DFT results

Ba4Cu2Sb3P (Cm) by r2SCAN meta-GGA -> density ρ 5.370 g/cm³, avg. NN distance r_NN 2.838 Å, a-axis lattice constant 15.55 Å, lattice parameter b 6.664 Å, unit cell dimension c 7.109 Å, β angle of the conventional unit cell 115.8 deg
LiAgO (Cmmm) by r2SCAN meta-GGA -> density ρ 5.987 g/cm³, avg. NN distance r_NN 1.980 Å, a-axis lattice constant 6.075 Å, lattice parameter b 7.918 Å, unit cell dimension c 3.017 Å, avg. distance from Li to its 3 NNs 1.896 Å
KICl (P1) by DFT (PBEsol) -> density ρ 2.829 g/cm³, avg. NN distance r_NN 2.906 Å, average distance between each Cl atom and its closest neighbour 2.588 Å, average distance between each I atom and its closest neighbour 2.928 Å
TaNbCS2 (C2/m) by r2SCAN+D3(BJ) -> density ρ 7.333 g/cm³, avg. NN distance r_NN 2.328 Å, a-axis lattice constant 17.16 Å, lattice parameter b 3.273 Å, unit cell dimension c 5.676 Å, β angle of the conventional unit cell 96.26 deg
BeZn3Te4 (P-43m), -3% biaxial strain in the (001) plane by r2SCAN meta-GGA -> density ρ 5.676 g/cm³, avg. NN distance r_NN 2.518 Å, minimum distance from Be to its nearest neighbors 2.460 Å, maximum first-shell Be–neighbour separation r_max 2.460 Å, ε_⊥ (normal to the (001) plane) 2.970 %
Zr2MoCu (Fm-3m) by r2SCAN meta-GGA -> density ρ 7.918 g/cm³, avg. NN distance r_NN 2.856 Å, a-axis lattice constant 6.595 Å, average Cu-site bond length (8 nearest neighbors) 2.856 Å
RhNi7 (Fm-3m) by r2SCAN meta-GGA -> density ρ 9.645 g/cm³, avg. NN distance r_NN 2.501 Å, a-axis lattice constant 7.073 Å, average Ni-site bond length (12 nearest neighbors) 2.501 Å
In2ZnSiN4 (Pm) by r2SCAN meta-GGA -> density ρ 5.996 g/cm³, avg. NN distance r_NN 1.895 Å, a-axis lattice constant 5.392 Å, lattice parameter b 3.241 Å, unit cell dimension c 6.009 Å, β angle of the conventional unit cell 90.86 deg
K3Ag3P2 (R-3m) by r2SCAN meta-GGA -> density ρ 3.954 g/cm³, avg. NN distance r_NN 2.811 Å, a-axis lattice constant 5.930 Å, unit cell dimension c 20.80 Å, average Ag-site bond length (2 nearest neighbors) 2.456 Å
Zr2SSe3 (Pm) by r2SCAN+D3(BJ) -> density ρ 5.021 g/cm³, avg. NN distance r_NN 2.623 Å, a-axis lattice constant 6.112 Å, lattice parameter b 3.756 Å, unit cell dimension c 6.503 Å, β angle of the conventional unit cell 90.13 deg
Zr2InMg (P4/mmm) by r2SCAN meta-GGA -> density ρ 6.004 g/cm³, avg. NN distance r_NN 3.122 Å, a-axis lattice constant 3.135 Å, unit cell dimension c 9.049 Å, average Mg-site bond length (12 nearest neighbors) 3.190 Å
Rb4HFBr2 (P2/m) by r2SCAN meta-GGA -> density ρ 3.357 g/cm³, avg. NN distance r_NN 3.077 Å, a-axis lattice constant 7.742 Å, lattice parameter b 4.477 Å, unit cell dimension c 7.878 Å, β angle of the conventional unit cell 109.1 deg
K2RbBiF6 (R3) by r2SCAN meta-GGA -> density ρ 3.913 g/cm³, avg. NN distance r_NN 2.383 Å, a-axis lattice constant 6.646 Å, unit cell dimension c 16.20 Å, avg. distance from Rb to its 6 NNs 2.800 Å, avg. distance from K to its 6 NNs 2.658 Å
Zr2VMn (R-3m) by DFT (PBEsol) -> density ρ 7.176 g/cm³, avg. NN distance r_NN 2.781 Å, a-axis lattice constant 4.536 Å, unit cell dimension c 11.23 Å, average Mn-site bond length (8 nearest neighbors) 2.788 Å
ScVO4 (P2/c) by r2SCAN meta-GGA -> density ρ 4.318 g/cm³, avg. NN distance r_NN 1.831 Å, a-axis lattice constant 4.765 Å, lattice parameter b 5.244 Å, unit cell dimension c 4.960 Å, β angle of the conventional unit cell 97.13 deg [experimental value: ScVO4 (I41/amd): density 3600 kg/m³]
Rh3Ir (Pm-3m), +1.5% uniaxial strain along [001] by r2SCAN meta-GGA -> density ρ 14.95 g/cm³, avg. NN distance r_NN 2.682 Å, minimum distance from Ir to its nearest neighbors 2.682 Å, maximum first-shell Ir–neighbour separation r_max 2.709 Å, average strain perpendicular to the loading direction -0.436 %
Ba2AuTlO4 (P4/mmm) by r2SCAN meta-GGA -> density ρ 7.792 g/cm³, avg. NN distance r_NN 2.269 Å, a-axis lattice constant 4.241 Å, unit cell dimension c 8.767 Å, average Tl-site bond length (6 nearest neighbors) 2.207 Å
CaCdZn2Se4 (Pmm2) by r2SCAN meta-GGA -> density ρ 4.609 g/cm³, avg. NN distance r_NN 2.564 Å, a-axis lattice constant 4.189 Å, lattice parameter b 4.200 Å, unit cell dimension c 12.27 Å, average Ca-site bond length (4 nearest neighbors) 2.798 Å
Rb2CaMgAs2 (P-4m2) by r2SCAN meta-GGA -> density ρ 3.362 g/cm³, avg. NN distance r_NN 3.111 Å, a-axis lattice constant 4.860 Å, unit cell dimension c 8.054 Å, average As-site bond length (4 nearest neighbors) 2.858 Å
KNaHfF6 (P312) by r2SCAN meta-GGA -> density ρ 3.748 g/cm³, avg. NN distance r_NN 2.112 Å, a-axis lattice constant 5.799 Å, average Hf-site bond length (6 nearest neighbors) 2.005 Å
Cd2Si2PSb3 (C2) by HSE06 hybrid DFT -> density ρ 5.074 g/cm³, avg. NN distance r_NN 2.471 Å, a-axis lattice constant 12.98 Å, lattice parameter b 6.230 Å, unit cell dimension c 6.131 Å, β angle of the conventional unit cell 116.6 deg
Zr2Ir3Ga2 (R-3m) by r2SCAN meta-GGA -> density ρ 12.19 g/cm³, avg. NN distance r_NN 2.574 Å, a-axis lattice constant 4.556 Å, unit cell dimension c 20.42 Å, average Ga-site bond length (11 nearest neighbors) 2.891 Å
ZrAuCuSn (F-43m) by r2SCAN meta-GGA -> density ρ 10.60 g/cm³, avg. NN distance r_NN 2.882 Å, a-axis lattice constant 6.656 Å, average Au-site bond length (8 nearest neighbors) 2.882 Å
ordered Mo0.75W0.25Ge2 (Immm) by r2SCAN meta-GGA -> density ρ 9.682 g/cm³, avg. NN distance r_NN 2.663 Å, a-axis lattice constant 4.696 Å, lattice parameter b 8.187 Å, unit cell dimension c 9.392 Å, avg. distance from W to its 10 NNs 2.712 Å
InAlSe3 (Cc) by HSE06 hybrid DFT -> density ρ 4.498 g/cm³, avg. NN distance r_NN 2.405 Å, a-axis lattice constant 6.910 Å, lattice parameter b 12.32 Å, unit cell dimension c 6.802 Å, β angle of the conventional unit cell 105.0 deg
Nb10AgAu (C2/m) by DFT (PBEsol) -> density ρ 9.812 g/cm³, avg. NN distance r_NN 2.786 Å, a-axis lattice constant 6.770 Å, lattice parameter b 9.205 Å, unit cell dimension c 6.910 Å, β angle of the conventional unit cell 104.1 deg
Al4ZrTiO10 (Amm2) by HSE06 hybrid DFT -> density ρ 3.985 g/cm³, avg. NN distance r_NN 1.862 Å, a-axis lattice constant 9.982 Å, lattice parameter b 3.603 Å, unit cell dimension c 9.432 Å, average Zr-site bond length (6 nearest neighbors) 2.085 Å
LaPt2Ge2 (I4/mmm) by r2SCAN meta-GGA -> density ρ 11.38 g/cm³, avg. NN distance r_NN 2.694 Å, a-axis lattice constant 4.428 Å, unit cell dimension c 10.03 Å, average Pt-site bond length (4 nearest neighbors) 2.531 Å [experimental value: a = 4.412, c = 9.923 Å (CeAl2Ga2 type)]
HfZr2Pt3Zn3 (Amm2) by r2SCAN meta-GGA -> density ρ 12.20 g/cm³, avg. NN distance r_NN 2.674 Å, a-axis lattice constant 3.516 Å, lattice parameter b 12.35 Å, unit cell dimension c 7.163 Å, avg. distance from Zr to its 11 NNs 2.936 Å
Ca2IrH5 (I4mm) by r2SCAN meta-GGA -> density ρ 4.882 g/cm³, avg. NN distance r_NN 1.897 Å, a-axis lattice constant 5.036 Å, unit cell dimension c 7.441 Å, average Ca-site bond length (10 nearest neighbors) 2.566 Å [experimental value: Ca2IrH5 (fluorite-type metal lattice, Fm-3m): density 4.8 g/cm³]
Au2HgSiS2Se2 (Fmm2) by r2SCAN meta-GGA -> density ρ 7.366 g/cm³, avg. NN distance r_NN 2.309 Å, a-axis lattice constant 8.027 Å, lattice parameter b 8.417 Å, unit cell dimension c 11.28 Å, average Au-site bond length (4 nearest neighbors) 2.570 Å
ZnCd2Hg3Te6 (P3m1) by r2SCAN meta-GGA -> density ρ 6.704 g/cm³, avg. NN distance r_NN 2.792 Å, a-axis lattice constant 4.589 Å, unit cell dimension c 22.52 Å, average Zn-site bond length (4 nearest neighbors) 2.725 Å